First-principles data

ClFeKO6 (P312, #149) | DFT-PBEsol | net magnetization 0.22 Bohr magnetons per atom
orthorhombic CuGeO3, -1% uniaxial strain along [010] | PBEsol+D3(BJ) (remark: not the ground state) | net magnetization 0.19 Bohr magnetons per atom
Au8Mo (I4/mmm, #139) | DFT-PBEsol | net magnetization 0.20 Bohr magnetons per atom
WFe2Ni (I4/mmm) | AM05 | net magnetization 0.66 Bohr magnetons per atom
PbCrF6 (R-3), on the lattice of CaCrF6 | MS-B86bl | net magnetization 0.25 Bohr magnetons per atom
AlCoRu (Cmcm, #63), -0.8% biaxial strain in the (001) plane | r²SCAN+rVV10 | net magnetization 0.88 Bohr magnetons per atom
In4Sc3Ti (I4/mmm, #139), on the lattice of LuSc3In4 | DFT-r2SCAN | net magnetization 0.32 Bohr magnetons per atom
AuCoNa2O4 (Cm, #8), +1.5% biaxial strain in the (100) plane | HSE12s | net magnetization 0.00 Bohr magnetons per atom